{"compound": "low-density non-crystalline InGaZnO4 (mass density 5.24 g/cm³)", "system": "Zn atom (bonded to 5 O; 3.21 Å from the defect) at an O vacancy holding one H (charge -1; as H on metal; the missing O was bonded to 1 Ga and 2 Zn; nearest metals Zn at 1.3 Å, Zn at 1.6 Å, Ga at 1.7 Å, In at 3.1 Å and Zn at 3.5 Å)", "method": "r2SCAN meta-GGA", "remark": "not checked against measurements; a learned potential made the glass; metals trap two of the electrons, and in HSE06 such forms are almost never as stable as charge +1; without the cell's charged background, about 0.2 eV higher per unit of positive charge; with the core hole its sign may differ", "initial-state Zn 1s binding-energy shift (relative to its element's mean in the defect-free film) [eV]": -0.37, "initial-state Zn 1s binding-energy shift (relative to the same atom without the defect) [eV]": 0.06}
{"compound": "amorphous In-Ga-Zn oxide (In:Ga:Zn = 1:3:6)", "system": "Zn atom (bonded to 4 O; to 5 O without the defect; 2.58 Å from the defect) at an O vacancy holding one H (charge -1; as H on metal; the missing O was bonded to 2 Ga and 2 Zn; nearest metals Ga at 1.3 Å, Zn at 1.8 Å, Zn at 2.0 Å, Zn at 3.1 Å and Ga at 3.6 Å)", "method": "r2SCAN meta-GGA", "remark": "not checked against measurements; a learned potential made the glass; metals trap two of the electrons, and in HSE06 such forms are almost never as stable as charge +1; includes a lasting rearrangement of the glass; without the cell's charged background, about 0.2 eV higher per unit of positive charge; with the core hole its sign may differ", "initial-state Zn 1s binding-energy shift (relative to its element's mean in the defect-free film) [eV]": 0.08, "initial-state Zn 1s binding-energy shift (relative to the same atom without the defect) [eV]": 0.43}